LiSbSe2 in R-3m / PET-OMat-S (machine-learned potential) / formation energy per atom: -0.63 eV atom⁻¹